Calculated properties

| compound | case | method | remark | stable charge with the Fermi level at the VBM of amorphous Si3N4 [e] | stable charge with the Fermi level at the CBM of amorphous Si3N4 [e] |
|---|---|---|---|---|---|
| substitutional O on the N site near the Si3N4 surface covered with SiO2 | a-Si3N4 side, 0.5 Å from interface 2, site with 3 Si nearest neighbors | DFT-HSE06 | one site in one model; shallow levels aren't counted | 1 | -1 |
| nitrogen vacancy near the a-Al2O3/a-Si3N4 interface | a-Si3N4 side, 1.8 Å from interface 2, site with 3 Si nearest neighbors | TASK | one site in one model; shallow levels aren't counted | 3 | -1 |